crystal & symmetry & system & method & electronic density of states near the Fermi level (within about 0.2 eV) [states/eV per atom] \\
\hline
orthorhombic Ni$_{2}$InSb & Pmn2$_{1}$ & (100) surface plane, 5.7 Å thick film & LDA & 0.689 \\